{"compound": "non-crystalline In-Zn oxide of metal composition In:Zn = 1:1", "system": "O atom (neighbours Zn at 1.95 Å (which has 4 O), Zn at 1.99 Å (4 O), In at 2.11 Å (5 O), Zn at 2.21 Å (5 O); 3.24 Å from the defect) at an O vacancy holding one H (charge -1; as H on metal; the missing O was bonded to 1 In and 2 Zn; nearest metals Zn at 1.8 Å, In at 2.4 Å, Zn at 2.4 Å, In at 3.4 Å and Zn at 3.7 Å)", "method": "DFT-r2SCAN", "remark": "not checked against measurements; a learned potential made the glass; it may ionize in a larger cell; metals trap two of the electrons, and in HSE06 such forms are almost never as stable as charge +1; without the cell's charged background, about 0.2 eV higher per unit of positive charge; with the core hole its sign may differ", "O 1s binding energy shift without final-state effects, relative to the O average in the defect-free film [eV]": -0.38, "initial-state ΔBE(O 1s) vs. the same atom without the defect [eV]": -0.36}
{"compound": "non-crystalline In-Ga oxide of metal composition In:Ga = 1:5", "system": "O atom (bonded to 3 Ga; 2.58 Å from the defect) at interstitial H (charge -1; as H on metal; nearest metals In at 1.8 Å, Ga at 2.5 Å, Ga at 2.7 Å, Ga at 2.9 Å and Ga at 3.0 Å)", "method": "DFT-r2SCAN", "remark": "not checked against measurements; a learned potential made the glass; usually not the lowest form at this charge; without the cell's charged background, about 0.2 eV higher per unit of positive charge; with the core hole its sign may differ", "O 1s binding energy shift without final-state effects, relative to the O average in the defect-free film [eV]": 0.66, "initial-state ΔBE(O 1s) vs. the same atom without the defect [eV]": 0.04}
{"compound": "non-crystalline Ga-Zn oxide of metal composition Ga:Zn = 2:1", "system": "O atom (bonded to 2 Ga and 2 Zn; 2.85 Å from the defect) at an O vacancy (charge 0; the missing O was bonded to 2 Ga and 1 Zn; nearest metals Ga at 1.5 Å, Ga at 1.6 Å, Zn at 2.4 Å, Zn at 3.1 Å and Ga at 3.2 Å)", "method": "DFT-r2SCAN", "remark": "not checked against measurements; a learned potential made the glass; with the core hole its sign may differ", "O 1s binding energy shift without final-state effects, relative to the O average in the defect-free film [eV]": 0.14, "initial-state ΔBE(O 1s) vs. the same atom without the defect [eV]": -0.19}
{"compound": "non-crystalline In-Ga oxide of metal composition In:Ga = 2:1", "system": "O atom (bonded to 2 In and 2 Ga; 2.93 Å from the defect) at an O vacancy holding two H (charge +2; as one H on metal and a hydroxyl; the missing O was bonded to 2 In and 2 Ga; nearest metals Ga at 1.9 Å, In at 2.2 Å, In at 2.3 Å, Ga at 3.3 Å and Ga at 3.5 Å)", "method": "DFT-r2SCAN", "remark": "not checked against measurements; a learned potential made the glass; without the cell's charged background, about 0.2 eV higher per unit of positive charge; with the core hole its sign may differ", "O 1s binding energy shift without final-state effects, relative to the O average in the defect-free film [eV]": 0.79, "initial-state ΔBE(O 1s) vs. the same atom without the defect [eV]": 0.01}